Calculated properties

WC predicts that a Zn2GeTe4(101) slab in I-42m (5.3 Å film) (remark: doubtful: it includes the strain energy of another functional's geometry) has an E_surf of 0.30 J m-2.
r2SCAN+rVV10+SOC gives the (10-10) surface of Pt3Pd2Zn4 in P-3m1 (11.1 Å film) (remark: doubtful: it includes the strain energy of another functional's geometry) an E_surf of 2.03 J m-2.
SevenNet-0 (machine-learned potential) gives an AgV2O6(100) slab in P-1 (3.5 Å film) an E_surf of 0.24 J m-2.
HSE06 gives a PdPtTe4(110) slab in C2/m (11.9 Å film) (remark: doubtful: it includes the strain energy of another functional's geometry) an E_surf of 0.61 J m-2.
r2SCAN+D4 gives an ordered Cd0.4Zn0.6S0.4Se0.6(11-20) slab in R3m (4.0 Å film) an E_surf of 0.41 J m-2.
LDA predicts that a CuHfSi2(100) slab in P4/nmm (5.5 Å film) (remark: doubtful: it includes the strain energy of another functional's geometry) has an E_surf of 2.30 J m-2.
HISS predicts that a HgMnRb2Cl6(100) slab in Fm-3m (10.8 Å film) (remark: not the ground state; doubtful: it includes the strain energy of another functional's geometry) has an E_surf of 0.21 J m-2.
LDA predicts that the (001) surface of MgTi4O8 in F-43m (12.6 Å film) (remark: doubtful: it includes the strain energy of another functional's geometry) has an E_surf of 0.89 J m-2.
HSE06 gives an Al2Ag3Au8(010) slab in Cmmm (14.9 Å film) (remark: doubtful: it includes the strain energy of another functional's geometry) an E_surf of 1.06 J m-2.
r²SCAN gives an ordered Sn0.5Ge0.5O2(100) slab in Pmmm (7.6 Å film) an E_surf of 1.96 J m-2.
PBEsol predicts that an AlCuSeTe(010) slab in Cc (12.2 Å film) has an E_surf of 0.38 J m-2.
r2SCAN+SOC predicts that an Ag2GeSTe2(100) slab in Cmc21 (13.0 Å film) (remark: doubtful: it includes the strain energy of another functional's geometry) has an E_surf of 0.11 J m-2.